Relaxed structures from a DFT study of these cases:
- bulk tetragonal (P4mm) PbZr0.5Ti0.5O3; ordered alloy, stress-free
- bulk rock-salt TiN; stress-free
- a shorted capacitor of tetragonal (P4mm) PbZr0.5Ti0.5O3 (001) between TiN(001) electrodes; 16 cation planes thick, ending in (Zr,Ti)O2 below and PbO above, ordered alloy, rock-salt TiN strained to fit the film, abrupt single-domain model

They can include metastable forms, forms that only their symmetry keeps from distorting, and reference structures, such as a clean host or a free molecule. Many lattices were held, and may come from another functional. Learned potentials proposed many of the starting structures, and made any amorphous part.

A periodic stack of film and electrode (20 N, 48 O, 16 Pb, 28 Ti and 8 Zr atoms), relaxed in r2SCAN+rVV10 with its third lattice vector free:
120
Lattice="5.6398 0 0 0 5.6398 0 1.4099 -1.4099 46.0491" pbc="T T T"
O 1.366 1.454 1.53
O 4.279 1.456 1.531
O 1.364 4.18 1.531
O 4.281 4.179 1.532
Zr 2.824 -0.005 1.877
Ti 5.646 2.814 1.92
O 5.649 2.811 3.671
O 2.829 -0.009 3.856
Pb 5.649 -0.009 4.25
Pb 2.829 2.811 4.25
O 1.37 1.45 5.797
O 4.287 1.45 5.797
O 1.37 4.173 5.797
O 4.287 4.173 5.797
Zr 2.829 -0.009 6.133
Ti 5.649 2.811 6.186
O 5.649 2.811 7.936
O 2.829 -0.009 8.114
Pb 5.649 -0.009 8.513
Pb 2.829 2.811 8.513
O 1.37 1.45 10.06
O 4.287 1.45 10.06
O 1.37 4.173 10.06
O 4.287 4.173 10.06
Zr 2.829 -0.009 10.394
Ti 5.649 2.811 10.45
O 5.649 2.811 12.2
O 2.829 -0.009 12.375
Pb 5.649 -0.009 12.774
Pb 2.829 2.811 12.774
O 1.37 1.45 14.32
O 4.287 1.45 14.32
O 1.37 4.173 14.32
O 4.287 4.173 14.321
Zr 2.829 -0.009 14.655
Ti 5.649 2.811 14.71
O 5.649 2.811 16.46
O 2.829 -0.009 16.635
Pb 5.649 -0.009 17.034
Pb 2.829 2.811 17.034
O 1.37 1.45 18.579
O 4.287 1.45 18.58
O 1.37 4.173 18.58
O 4.287 4.173 18.58
Zr 2.829 -0.009 18.916
Ti 5.649 2.811 18.969
O 5.649 2.811 20.719
O 2.829 -0.009 20.896
Pb 5.649 -0.009 21.292
Pb 2.829 2.811 21.292
O 4.287 1.45 22.839
O 1.37 4.173 22.839
O 4.287 4.173 22.825
O 1.37 1.45 22.851
Zr 2.829 -0.009 23.181
Ti 5.649 2.811 23.225
O 5.627 2.833 24.977
O 2.854 -0.034 25.164
Pb 5.67 -0.051 25.524
Pb 2.871 2.79 25.524
O 1.383 1.437 26.958
O 4.299 1.44 27.071
O 4.311 4.149 27.104
O 1.379 4.161 27.071
Zr 2.851 -0.031 27.441
Ti 5.686 2.774 27.43
O 5.872 2.587 29.229
O 2.488 0.332 29.418
Pb 5.755 0.141 29.676
Pb 2.679 2.704 29.676
N 1.392 1.428 32.513
N 4.212 1.428 32.501
N 1.392 4.248 32.501
N 4.213 4.247 32.464
Ti 2.804 0.016 32.636
Ti 5.623 0.021 32.634
Ti 2.799 2.836 32.634
Ti 5.62 2.84 32.639
N 2.804 0.016 34.723
N 5.625 0.016 34.732
Ti 1.395 1.425 34.696
N 2.804 2.835 34.732
N 5.624 2.836 34.718
Ti 4.213 4.247 34.682
Ti 4.213 1.425 34.761
Ti 1.395 4.246 34.761
Ti 2.807 0.013 36.926
Ti 5.624 0.013 36.918
N 1.396 1.424 36.892
N 4.215 1.424 36.892
Ti 2.807 2.835 36.918
Ti 5.625 2.835 36.94
N 1.396 4.244 36.892
N 4.216 4.244 36.896
Ti 4.218 1.422 39.04
Ti 1.398 4.242 39.04
N 2.808 0.012 39.077
N 5.628 0.012 39.081
Ti 1.398 1.422 39.1
N 2.808 2.832 39.081
N 5.628 2.832 39.08
Ti 4.218 4.242 39.128
N 4.219 1.42 41.125
N 1.4 4.241 41.125
Ti 2.804 0.016 41.29
Ti 5.634 0.016 41.295
N 1.4 1.42 41.279
Ti 2.804 2.825 41.295
Ti 5.635 2.825 41.283
N 4.219 4.241 41.341
O 2.768 0.052 43.299
O 5.673 0.053 43.298
O 2.767 2.786 43.298
O 5.675 2.785 43.297
Ti 1.402 1.418 43.7
Zr 4.224 4.236 43.7
O 1.402 1.418 45.454
O 4.23 4.23 45.661
Pb 4.24 1.406 46.026
Pb 1.414 4.22 46.026

A periodic stack of film and electrode (20 N, 48 O, 16 Pb, 28 Ti and 8 Zr atoms), relaxed in r2SCAN+rVV10 with its third lattice vector free:
120
Lattice="5.6398 0 0 0 5.6398 0 1.4099 -1.4099 45.1646" pbc="T T T"
Pb 2.822 2.818 0.011
Pb 0.002 5.638 0.011
O 1.368 1.452 1.526
O 4.275 1.452 1.526
O 1.368 4.185 1.526
O 4.275 4.185 1.527
Zr 2.821 -0.002 1.866
Ti 5.641 2.818 1.916
O 5.641 2.819 3.673
O 2.819 0.001 3.83
Pb 5.639 0.002 4.229
Pb 2.818 2.821 4.229
O 1.36 1.46 5.779
O 4.276 1.46 5.779
O 1.36 4.183 5.779
O 4.276 4.183 5.779
Zr 2.818 0.002 6.108
Ti 5.638 2.822 6.161
O 5.638 2.822 7.916
O 2.818 0.002 8.089
Pb 5.638 0.002 8.476
Pb 2.818 2.822 8.476
O 1.36 1.46 10.03
O 4.276 1.46 10.031
O 1.36 4.183 10.031
O 4.276 4.183 10.031
Zr 2.818 0.002 10.351
Ti 5.638 2.822 10.412
O 5.638 2.822 12.168
O 2.818 0.002 12.338
Pb 5.638 0.002 12.721
Pb 2.818 2.822 12.721
O 1.36 1.46 14.281
O 4.276 1.46 14.281
O 1.36 4.183 14.281
O 4.276 4.183 14.28
Zr 2.818 0.002 14.593
Ti 5.638 2.822 14.66
O 5.638 2.822 16.419
O 2.818 0.002 16.585
Pb 5.638 0.002 16.964
Pb 2.818 2.822 16.964
O 1.36 1.46 18.529
O 4.276 1.46 18.529
O 1.36 4.183 18.529
O 4.276 4.183 18.529
Zr 2.818 0.002 18.829
Ti 5.638 2.822 18.906
O 5.638 2.822 20.669
O 2.818 0.002 20.829
Pb 5.638 0.002 21.202
Pb 2.818 2.822 21.202
O 1.36 1.46 22.778
O 4.276 1.46 22.779
O 1.36 4.183 22.779
O 4.276 4.183 22.78
Zr 2.818 0.002 23.049
Ti 5.638 2.822 23.154
O 5.638 2.822 24.93
O 2.818 0.002 25.062
Pb 5.638 0.002 25.429
Pb 2.818 2.822 25.429
O 1.355 1.465 27.047
O 4.276 1.468 27.032
O 1.352 4.183 27.032
O 4.278 4.181 27.021
Zr 2.817 0.003 27.238
Ti 5.636 2.824 27.39
O 5.606 2.854 29.224
O 2.846 -0.027 29.253
Pb 5.639 -0.048 29.631
Pb 2.867 2.82 29.631
O 1.371 1.449 31.321
O 4.273 1.452 31.315
O 1.367 4.186 31.315
O 4.274 4.185 31.326
Zr 2.82 0 31.377
Ti 5.648 2.812 31.463
Ti 1.405 1.415 33.513
Ti 4.237 1.415 33.501
N 5.641 2.818 33.522
Ti 1.405 4.223 33.501
Ti 4.238 4.222 33.522
N 2.821 -0.002 33.567
N 5.641 -0.001 33.585
N 2.821 2.818 33.585
Ti 2.821 -0.001 35.636
Ti 5.641 2.819 35.601
Ti 5.641 -0.001 35.735
N 1.41 1.41 35.678
N 4.232 1.41 35.731
Ti 2.821 2.819 35.735
N 1.41 4.228 35.731
N 4.232 4.227 35.676
N 2.821 -0.001 37.849
Ti 1.412 1.408 37.832
N 5.641 2.819 37.84
Ti 4.23 4.23 37.827
N 5.641 -0.001 37.896
N 2.821 2.819 37.896
Ti 4.232 1.41 37.96
Ti 1.41 4.228 37.96
N 1.411 1.408 40.002
N 4.232 4.228 39.998
Ti 2.822 -0.002 40.07
Ti 5.641 -0.002 40.083
N 4.232 1.408 40.054
Ti 2.822 2.818 40.083
Ti 5.642 2.818 40.072
N 1.412 4.228 40.054
Ti 4.231 1.408 42.059
Ti 1.412 4.228 42.059
N 2.825 -0.006 42.267
N 5.638 -0.006 42.255
N 2.825 2.822 42.255
N 5.638 2.822 42.266
Ti 1.412 1.408 42.826
Ti 4.232 4.228 42.841
O 1.411 1.409 44.589
O 4.232 4.228 44.647
